Computed values

r2SCAN run on orthorhombic Sr4Zn3Si in No. 25, Ga replacing Zn (Ga_Zn) (site 1 of 3), substituted fraction x = 1/12 finished: lattice parameter along the a axis = 4.399 Å, lattice parameter b = 4.675 Å, lattice parameter c = 11.93 Å, mean distance between the dopant and its 2 nearest neighbours = 2.562 Å, change in average atomic volume = 0.033 %
r2SCAN run on SrCuBi in R3m finished: lattice parameter along the a axis = 4.614 Å, lattice parameter c = 27.84 Å